DFT results

r²SCAN predicts that intermetallic Sc2CrCo3 (P63/mmc) has a mean Bader basin volume (Sc) of 11.1 Å³, a mean Bader basin volume (Cr) of 15.0 Å³ and a mean Bader basin volume (Co) of 16.6 Å³. r²SCAN gives Hf2TaRh (P4/mmm) a mean Bader basin volume (Hf) of 14.8 Å³, a mean Bader basin volume (Ta) of 22.6 Å³ and a mean Bader basin volume (Rh) of 21.6 Å³. r²SCAN+rVV10 predicts that potassium magnesium scandium telluride (KMgScTe3) (P21/m) has a mean Bader basin volume (K) of 22.8 Å³, a mean Bader basin volume (Mg) of 6.8 Å³, a mean Bader basin volume (Sc) of 12.2 Å³ and a mean Bader basin volume (Te) of 50.8 Å³. r²SCAN gives potassium mercury zinc fluoride (K3HgZn2F9) (P-3m1) a mean Bader basin volume (K) of 19.2 Å³, a mean Bader basin volume (Hg) of 17.2 Å³, a mean Bader basin volume (Zn) of 8.3 Å³ and a mean Bader basin volume (F) of 14.5 Å³. r²SCAN gives Ca3WN3 (Cmcm) a mean Bader basin volume (Ca) of 13.1 Å³, a mean Bader basin volume (W) of 22.9 Å³ and a mean Bader basin volume (N) of 17.8 Å³. r²SCAN gives Ca4SiP4 (P-43n) a mean Bader basin volume (Ca) of 14.2 Å³, a mean Bader basin volume (Si) of 8.3 Å³ and a mean Bader basin volume (P) of 35.8 Å³. r²SCAN gives tr6-CaGe2 a mean Bader basin volume (Ca) of 14.7 Å³ and a mean Bader basin volume (Ge) of 27.7 Å³. r²SCAN+rVV10 predicts that C16H16Ag2F6N2O6S4 (P-1) has a mean Bader basin volume (Ag) of 19.8 Å³, a mean Bader basin volume (C) of 9.2 Å³, a mean Bader basin volume (O) of 17.1 Å³, a mean Bader basin volume (N) of 13.3 Å³, a mean Bader basin volume (H) of 6.1 Å³ and a mean Bader basin volume (S) of 12.4 Å³. r²SCAN predicts that yttrium bismuth tungsten oxide (Y2BiWO8) (Cmmm) has a mean Bader basin volume (Y) of 12.4 Å³, a mean Bader basin volume (Bi) of 16.1 Å³, a mean Bader basin volume (W) of 8.8 Å³ and a mean Bader basin volume (O) of 14.8 Å³. r²SCAN predicts that Rb2(AsF6)F2 (C2/m) has a mean Bader basin volume (Rb) of 26.2 Å³, a mean Bader basin volume (As) of 5.0 Å³ and a mean Bader basin volume (F) of 16.5 Å³. r²SCAN predicts that Pt2Ag4Au3 (P-1) has a mean Bader basin volume (Pt) of 18.3 Å³, a mean Bader basin volume (Ag) of 15.2 Å³ and a mean Bader basin volume (Au) of 18.0 Å³. r²SCAN predicts that intermetallic Li4Au5 (I4/mmm) has a mean Bader basin volume (Li) of 3.5 Å³ and a mean Bader basin volume (Au) of 25.5 Å³. r²SCAN+U+rVV10 gives Rb2MoOBr5 (I4mm) a mean Bader basin volume (Rb) of 28.7 Å³, a mean Bader basin volume (Mo) of 12.2 Å³, a mean Bader basin volume (O) of 20.9 Å³ and a mean Bader basin volume (Br) of 36.7 Å³. r²SCAN predicts that Mg3CuZn2 (Cmcm) has a mean Bader basin volume (Mg) of 8.2 Å³, a mean Bader basin volume (Cu) of 30.1 Å³ and a mean Bader basin volume (Zn) of 23.4 Å³. r²SCAN gives ytterbium boride (YbB4) (P4/mbm) a mean Bader basin volume (Yb) of 14.1 Å³ and a mean Bader basin volume (B) of 9.1 Å³. r²SCAN gives Au8SnSb6 (P-1) a mean Bader basin volume (Au) of 24.0 Å³, a mean Bader basin volume (Sn) of 19.7 Å³ and a mean Bader basin volume (Sb) of 25.6 Å³. r²SCAN+rVV10 gives C13H17N3O4 (P-1) a mean Bader basin volume (C) of 8.5 Å³, a mean Bader basin volume (H) of 6.2 Å³, a mean Bader basin volume (O) of 15.7 Å³ and a mean Bader basin volume (N) of 10.8 Å³. r²SCAN+U predicts that CrAmTeO6 (P-31c) has a mean Bader basin volume (Cr) of 7.7 Å³, a mean Bader basin volume (Am) of 18.4 Å³, a mean Bader basin volume (Te) of 8.5 Å³ and a mean Bader basin volume (O) of 13.7 Å³. r²SCAN predicts that tantalum nickel silicide (Ta3Ni4Si4) (Immm) has a mean Bader basin volume (Ta) of 13.8 Å³, a mean Bader basin volume (Ni) of 12.1 Å³ and a mean Bader basin volume (Si) of 13.4 Å³. r²SCAN+U gives strontium scandium neptunium oxide (Sr2ScNpO6) (P21/c) a mean Bader basin volume (Sr) of 16.6 Å³, a mean Bader basin volume (Sc) of 8.4 Å³, a mean Bader basin volume (Np) of 14.6 Å³ and a mean Bader basin volume (O) of 14.4 Å³. r²SCAN predicts that Sr3Rh3Cu8 (Immm) has a mean Bader basin volume (Sr) of 19.5 Å³, a mean Bader basin volume (Rh) of 21.2 Å³ and a mean Bader basin volume (Cu) of 17.1 Å³. r²SCAN predicts that Y4AsS3 (I4/mmm) has a mean Bader basin volume (Y) of 15.4 Å³, a mean Bader basin volume (As) of 31.8 Å³ and a mean Bader basin volume (S) of 27.6 Å³. r²SCAN+rVV10 gives barium indium telluride (BaIn2Te4) (Cccm) a mean Bader basin volume (Ba) of 29.3 Å³, a mean Bader basin volume (In) of 22.5 Å³ and a mean Bader basin volume (Te) of 45.9 Å³. r²SCAN+U gives Co6O5F7 (P1) a mean Bader basin volume (Co) of 8.0 Å³, a mean Bader basin volume (O) of 12.0 Å³ and a mean Bader basin volume (F) of 11.5 Å³. r²SCAN gives yttrium rhodium copper silicide (Y2Rh5CuSi2) (P4/mbm) a mean Bader basin volume (Y) of 13.6 Å³, a mean Bader basin volume (Rh) of 19.1 Å³, a mean Bader basin volume (Cu) of 13.7 Å³ and a mean Bader basin volume (Si) of 10.7 Å³. r²SCAN gives lanthanum tantalum molybdenum nitride (La2TaMoN5) (P21) a mean Bader basin volume (La) of 18.3 Å³, a mean Bader basin volume (Ta) of 11.2 Å³, a mean Bader basin volume (Mo) of 12.1 Å³ and a mean Bader basin volume (N) of 13.7 Å³. r²SCAN+U gives NaLiUI6 (P-31c) a mean Bader basin volume (Na) of 10.8 Å³, a mean Bader basin volume (Li) of 4.3 Å³, a mean Bader basin volume (U) of 22.0 Å³ and a mean Bader basin volume (I) of 53.2 Å³. r²SCAN gives intermetallic MnPd2Ag (P4/mmm) a mean Bader basin volume (Mn) of 11.0 Å³, a mean Bader basin volume (Pd) of 17.3 Å³ and a mean Bader basin volume (Ag) of 16.1 Å³. r²SCAN+U predicts that Rb6NiSi2O8 (P-1) has a mean Bader basin volume (Rb) of 25.9 Å³, a mean Bader basin volume (Ni) of 13.3 Å³, a mean Bader basin volume (Si) of 2.9 Å³ and a mean Bader basin volume (O) of 17.9 Å³. r²SCAN gives Y2WCrC3 (Cm) a mean Bader basin volume (Y) of 14.6 Å³, a mean Bader basin volume (W) of 17.3 Å³, a mean Bader basin volume (Cr) of 10.9 Å³ and a mean Bader basin volume (C) of 14.2 Å³. r²SCAN+rVV10 gives sodium gallium chloride (NaGaCl4) (P212121) a mean Bader basin volume (Na) of 9.9 Å³, a mean Bader basin volume (Ga) of 10.5 Å³ and a mean Bader basin volume (Cl) of 31.8 Å³. r²SCAN gives barium lead zinc fluoride (BaPbZn2F8) (I-4) a mean Bader basin volume (Ba) of 23.2 Å³, a mean Bader basin volume (Pb) of 20.4 Å³, a mean Bader basin volume (Zn) of 10.5 Å³ and a mean Bader basin volume (F) of 15.5 Å³.